Simulation summary

* vanadium indium oxide (VIn3O6) (#146), NM calculation: DFT-PBEsol volume 12.0 Å³ per atom
* C13H10N4Se5 (C2): r2SCAN+D3(BJ)-ATM volume 12.6 Å³ per atom